DFT results

formula; symmetry; method; result
Br5InPbSn; C2/c; r2SCAN+rVV10; "5s orbital population per Sn atom (occupied states) 1.9; normalized first moment of the occupied Sn 5s projected density of states about the VBM -5.07 eV; 5p orbital population per Sn atom (occupied states) 1.5; 4p orbital population per Br atom (occupied states) 5.4; normalized first moment of the occupied Br 4p projected density of states about the VBM -2.30 eV"
Ge2MnTi8; Immm; DFT (r2SCAN); "Ti 3d partial density of states at the Fermi level per eV per Ti atom 0.75; Mn 3d partial density of states at the Fermi level per eV per Mn atom 0.38; Ge 4s partial density of states at the Fermi level per eV per Ge atom 0.008; Ge 4p partial density of states at the Fermi level per eV per Ge atom 0.11"
AsBiOSc3; P21/m; DFT (r2SCAN); "3d orbital population per Sc atom (occupied states) 1.7; mean energy of the filled scandium 3d states measured from the Fermi level -3.17 eV; 6s orbital population per Bi atom (occupied states) 1.7; mean energy of the filled bismuth 6s states measured from the Fermi level -11.38 eV; 6p orbital population per Bi atom (occupied states) 4.1; mean energy of the filled bismuth 6p states measured from the Fermi level -2.78 eV"
Mn3Si (trimanganese silicide); Pmm2; DFT (r2SCAN); magnetization M 0.0 μB/atom
Bi5Ca5Zn2; C2/m; r2SCAN+rVV10; "3d orbital population per Zn atom (occupied states) 10; mean energy of the filled zinc 3d states measured from the Fermi level -8.05 eV; 6s orbital population per Bi atom (occupied states) 1.9; mean energy of the filled bismuth 6s states measured from the Fermi level -11.30 eV; 6p orbital population per Bi atom (occupied states) 4.5; mean energy of the filled bismuth 6p states measured from the Fermi level -2.71 eV"
NaCeTeSe; R3m; r2SCAN+rVV10; "convex hull distance ΔE_hull 11 meV atom⁻¹; atomisation energy per atom 4.42 eV atom⁻¹; ρ_calc 5.06 g/cm^3; formation energy with SOC -1.742 eV atom⁻¹"
Ba2Ge4SnZn3; P-4m2; DFT (r2SCAN); "unscreened Drude plasma energy 4.96 eV; minimum principal-axis bare plasma energy ħω_p,min 0.74 eV; first (lowest) plasmon energy 12.10 eV; solar absorptance of an opaque sample 41 %; daylight transmission at 10 nm thickness 19 %; spectral width of the hyperbolic regime 0.63 eV"
graftonite-type manganese(II) orthophosphate; P21/c; r2SCAN+U; computed minimum direct band gap 3.45 eV
Al2Ba2MgSb4; C2/m; r2SCAN+rVV10; bulk modulus B 39 GPa
LaPd2As2; P4/nmm; DFT (r2SCAN); "average Bader volume of La 21.7 Å^3; average Bader volume of Pd 18.8 Å^3; average Bader volume of As 19.6 Å^3"
ClInRa3S4; I4/mcm; r2SCAN+rVV10; "average Bader volume of Ra 29.9 Å^3; average Bader volume of In 17.9 Å^3; average Bader volume of S 32.7 Å^3; average Bader volume of Cl 29.4 Å^3"
CCrV; P21212; DFT (r2SCAN); ΔH_f -0.3 eV atom⁻¹